Relaxed structures from a DFT study of BeO (P63mc); wurtzite structure, in shear on (10-10) along [-12-10]

They can include metastable forms, forms that only their symmetry keeps from distorting, and reference structures, such as a clean host or a free molecule. Many lattices were held, and may come from another functional.

The crystal (BeO), relaxed in r2SCAN with its shear strain held at 1.4% and its other strains free:
{"group": "P2_1", "cell": {"a": 2.678, "b": 4.376, "c": 2.694, "beta": 119.39}, "sites": [["Be", "2a", 0.3333, 0.0004, 0.6668], ["O", "2a", 0.3332, 0.6226, 0.6685]]}

The crystal (BeO), relaxed in r2SCAN with its shear strain held at 3.5% and its other strains free:
{"group": "P2_1", "cell": {"a": 2.656, "b": 4.375, "c": 2.692, "beta": 118.42}, "sites": [["Be", "2a", 0.3332, 0.0004, 0.6669], ["O", "2a", 0.3326, 0.6226, 0.6711]]}

The crystal (BeO), relaxed in r2SCAN with its shear strain held at 7% and its other strains free:
{"group": "P2_1", "cell": {"a": 2.624, "b": 4.371, "c": 2.686, "beta": 116.71}, "sites": [["Be", "2a", 0.333, 0.0004, 0.167], ["O", "2a", 0.3306, 0.6226, 0.1749]]}

The crystal (BeO), relaxed in r2SCAN with its shear strain held at 10.5% and its other strains free:
{"group": "P2_1", "cell": {"a": 2.598, "b": 4.366, "c": 2.676, "beta": 114.88}, "sites": [["Be", "2a", 0.3325, 0.0004, 0.6671], ["O", "2a", 0.3274, 0.6226, 0.6786]]}

The crystal (BeO), relaxed in r2SCAN with its shear strain held at 14% and its other strains free:
{"group": "P2_1", "cell": {"a": 2.577, "b": 4.358, "c": 2.663, "beta": 112.96}, "sites": [["Be", "2a", 0.3319, 0.0004, 0.6671], ["O", "2a", 0.3232, 0.6226, 0.6821]]}

The crystal (BeO), relaxed in r2SCAN with its shear strain held at 17.5% and its other strains free:
{"group": "P2_1", "cell": {"a": 2.56, "b": 4.347, "c": 2.649, "beta": 110.97}, "sites": [["Be", "2a", 0.3311, 0.0004, 0.6671], ["O", "2a", 0.3185, 0.6226, 0.6857]]}

The crystal (BeO), relaxed in r2SCAN with its shear strain held at 21% and its other strains free:
{"group": "P2_1", "cell": {"a": 2.548, "b": 4.335, "c": 2.633, "beta": 108.94}, "sites": [["Be", "2a", 0.3301, 0.0004, 0.6673], ["O", "2a", 0.3133, 0.6226, 0.6895]]}

The crystal (BeO), relaxed in r2SCAN with its shear strain held at 24.5% and its other strains free:
{"group": "P2_1", "cell": {"a": 2.539, "b": 4.32, "c": 2.617, "beta": 106.87}, "sites": [["Be", "2a", 0.3289, 0.0004, 0.6676], ["O", "2a", 0.3076, 0.6226, 0.6934]]}

The crystal (BeO), relaxed in r2SCAN with its shear strain held at 28% and its other strains free:
{"group": "P2_1", "cell": {"a": 2.532, "b": 4.305, "c": 2.601, "beta": 104.82}, "sites": [["Be", "2a", 0.3271, 0.0005, 0.6684], ["O", "2a", 0.3023, 0.6225, 0.6977]]}

The crystal (BeO), relaxed in r2SCAN with its shear strain held at 35% and its other strains free:
{"group": "P2_1", "cell": {"a": 2.521, "b": 4.27, "c": 2.569, "beta": 100.7}, "sites": [["Be", "2a", 0.3217, 0.0011, 0.6726], ["O", "2a", 0.2916, 0.6219, 0.7066]]}

The crystal (BeO), relaxed in r2SCAN with its shear strain held at 31.5% and its other strains free:
{"group": "P2_1", "cell": {"a": 2.526, "b": 4.288, "c": 2.585, "beta": 102.75}, "sites": [["Be", "2a", 0.3246, 0.0008, 0.1702], ["O", "2a", 0.297, 0.6222, 0.2022]]}

The crystal (BeO), relaxed in PBEsol with its shear strain held at 1.4% and its other strains free:
{"group": "P2_1", "cell": {"a": 2.68, "b": 4.378, "c": 2.696, "beta": 119.39}, "sites": [["Be", "2a", 0.3333, 0.0004, 0.6669], ["O", "2a", 0.3332, 0.6226, 0.6686]]}

The crystal (BeO), relaxed in PBEsol with its shear strain held at 3.5% and its other strains free:
{"group": "P2_1", "cell": {"a": 2.658, "b": 4.378, "c": 2.694, "beta": 118.42}, "sites": [["Be", "2a", 0.3332, 0.0004, 0.6673], ["O", "2a", 0.3326, 0.6226, 0.6713]]}

The crystal (BeO), relaxed in PBEsol with its shear strain held at 7% and its other strains free:
{"group": "P2_1", "cell": {"a": 2.626, "b": 4.374, "c": 2.687, "beta": 116.71}, "sites": [["Be", "2a", 0.3329, 0.0004, 0.6679], ["O", "2a", 0.3305, 0.6226, 0.6755]]}

The crystal (BeO), relaxed in PBEsol with its shear strain held at 10.5% and its other strains free:
{"group": "P2_1", "cell": {"a": 2.599, "b": 4.368, "c": 2.677, "beta": 114.87}, "sites": [["Be", "2a", 0.3323, 0.0005, 0.6684], ["O", "2a", 0.3271, 0.6225, 0.6794]]}

The crystal (BeO), relaxed in PBEsol with its shear strain held at 14% and its other strains free:
{"group": "P2_1", "cell": {"a": 2.577, "b": 4.36, "c": 2.663, "beta": 112.94}, "sites": [["Be", "2a", 0.3316, 0.0006, 0.6688], ["O", "2a", 0.3228, 0.6224, 0.6832]]}

The crystal (BeO), relaxed in PBEsol with its shear strain held at 17.5% and its other strains free:
{"group": "P2_1", "cell": {"a": 2.56, "b": 4.349, "c": 2.647, "beta": 110.94}, "sites": [["Be", "2a", 0.3306, 0.0007, 0.6693], ["O", "2a", 0.3178, 0.6223, 0.6872]]}

The crystal (BeO), relaxed in PBEsol with its shear strain held at 21% and its other strains free:
{"group": "P2_1", "cell": {"a": 2.547, "b": 4.336, "c": 2.63, "beta": 108.9}, "sites": [["Be", "2a", 0.3294, 0.0009, 0.67], ["O", "2a", 0.3123, 0.6221, 0.6913]]}

The crystal (BeO), relaxed in PBEsol with its shear strain held at 24.5% and its other strains free:
{"group": "P2_1", "cell": {"a": 2.537, "b": 4.321, "c": 2.613, "beta": 106.83}, "sites": [["Be", "2a", 0.3279, 0.0011, 0.671], ["O", "2a", 0.3066, 0.6219, 0.6956]]}

The crystal (BeO), relaxed in PBEsol with its shear strain held at 31.5% and its other strains free:
{"group": "P2_1", "cell": {"a": 2.523, "b": 4.285, "c": 2.577, "beta": 102.66}, "sites": [["Be", "2a", 0.3232, 0.0019, 0.6749], ["O", "2a", 0.2951, 0.6211, 0.705]]}

The crystal (BeO), relaxed in PBEsol with its shear strain held at 35% and its other strains free:
{"group": "P2_1", "cell": {"a": 2.517, "b": 4.266, "c": 2.559, "beta": 100.59}, "sites": [["Be", "2a", 0.3194, 0.0026, 0.6789], ["O", "2a", 0.2895, 0.6204, 0.7101]]}

The crystal (BeO), relaxed in PBEsol with its shear strain held at 28% and its other strains free:
{"group": "P2_1", "cell": {"a": 2.529, "b": 4.304, "c": 2.595, "beta": 104.75}, "sites": [["Be", "2a", 0.3257, 0.0015, 0.6727], ["O", "2a", 0.3009, 0.6215, 0.7003]]}

The crystal (BeO), relaxed in RPBE with its shear strain held at 1.4% and its other strains free:
{"group": "P2_1", "cell": {"a": 2.719, "b": 4.441, "c": 2.735, "beta": 119.39}, "sites": [["Be", "2a", 0.3333, 0.0005, 0.6667], ["O", "2a", 0.3332, 0.6225, 0.6685]]}

The crystal (BeO), relaxed in RPBE with its shear strain held at 3.5% and its other strains free:
{"group": "P2_1", "cell": {"a": 2.697, "b": 4.441, "c": 2.733, "beta": 118.42}, "sites": [["Be", "2a", 0.3332, 0.0005, 0.6667], ["O", "2a", 0.3327, 0.6225, 0.6711]]}

The crystal (BeO), relaxed in RPBE with its shear strain held at 7% and its other strains free:
{"group": "P2_1", "cell": {"a": 2.664, "b": 4.436, "c": 2.727, "beta": 116.72}, "sites": [["Be", "2a", 0.3328, 0.0005, 0.1667], ["O", "2a", 0.3309, 0.6225, 0.175]]}

The crystal (BeO), relaxed in RPBE with its shear strain held at 10.5% and its other strains free:
{"group": "P2_1", "cell": {"a": 2.637, "b": 4.432, "c": 2.717, "beta": 114.89}, "sites": [["Be", "2a", 0.3325, 0.0004, 0.6666], ["O", "2a", 0.3275, 0.6226, 0.6785]]}

The crystal (BeO), relaxed in RPBE with its shear strain held at 14% and its other strains free:
{"group": "P2_1", "cell": {"a": 2.615, "b": 4.424, "c": 2.705, "beta": 112.98}, "sites": [["Be", "2a", 0.3319, 0.0003, 0.6665], ["O", "2a", 0.3234, 0.6227, 0.682]]}

The crystal (BeO), relaxed in RPBE with its shear strain held at 17.5% and its other strains free:
{"group": "P2_1", "cell": {"a": 2.599, "b": 4.415, "c": 2.689, "beta": 110.97}, "sites": [["Be", "2a", 0.3312, 0.0002, 0.1663], ["O", "2a", 0.3183, 0.6228, 0.1852]]}

The crystal (BeO), relaxed in RPBE with its shear strain held at 21% and its other strains free:
{"group": "P2_1", "cell": {"a": 2.585, "b": 4.402, "c": 2.676, "beta": 108.97}, "sites": [["Be", "2a", 0.33, 0.0001, 0.6661], ["O", "2a", 0.3137, 0.6229, 0.6892]]}

The crystal (BeO), relaxed in RPBE with its shear strain held at 24.5% and its other strains free:
{"group": "P2_1", "cell": {"a": 2.575, "b": 4.39, "c": 2.66, "beta": 106.93}, "sites": [["Be", "2a", 0.3285, 0.0001, 0.6663], ["O", "2a", 0.3086, 0.6229, 0.6931]]}

The crystal (BeO), relaxed in RPBE with its shear strain held at 35% and its other strains free:
{"group": "P2_1", "cell": {"a": 2.559, "b": 4.346, "c": 2.612, "beta": 100.75}, "sites": [["Be", "2a", 0.3201, 0.0003, 0.6689], ["O", "2a", 0.292, 0.6227, 0.7047]]}

The crystal (BeO), relaxed in RPBE with its shear strain held at 31.5% and its other strains free:
{"group": "P2_1", "cell": {"a": 2.563, "b": 4.361, "c": 2.628, "beta": 102.8}, "sites": [["Be", "2a", 0.3235, 0.0001, 0.6672], ["O", "2a", 0.2971, 0.6229, 0.7005]]}

The crystal (BeO), relaxed in RPBE with its shear strain held at 28% and its other strains free:
{"group": "P2_1", "cell": {"a": 2.568, "b": 4.376, "c": 2.644, "beta": 104.86}, "sites": [["Be", "2a", 0.3263, 0.0001, 0.6664], ["O", "2a", 0.3026, 0.6229, 0.6965]]}
